| crystal | case | functional | remark | result |
|---|---|---|---|---|
| O-site N near the a-Al2O3/a-In3GaZn2O8 interface | at a depth of 0.1 Å in amorphous In3GaZn2O8 from interface 1, with 1 Al, 1 Ga and 1 In nearest neighbors | DFT (r2SCAN) | one site in one model; the glass itself may hold the carrier; includes a wider rearrangement of the stack; not converged with the cell's size; an unsure charge correction; its depth differs with its charge; the same calculation in HSE06 missed its lab check | trap energy ET − EV for the +5/+4 transition, with respect to the a-In3GaZn2O8 valence band 0.21 eV; trap energy ET − EV for the +4/+3 transition, with respect to the a-In3GaZn2O8 valence band 1.12 eV |
| In-site Cu near the a-HfO2/a-In3GaZn2O8 interface | a-In3GaZn2O8 side, 0.6 Å from interface 2, site with 6 O nearest neighbors | hybrid DFT (HSE06) | one site in one model; not converged with the cell's size | trap energy ET − EV for the 0/-1 transition, with respect to the a-In3GaZn2O8 valence band 1.14 eV; trap level (0/-1) below EC of a-In3GaZn2O8 1.12 eV; trap energy ET − EV for the 0/-1 transition, with respect to the a-HfO2 valence band 1.13 eV; trap level (0/-1) below EC of a-HfO2 4.42 eV |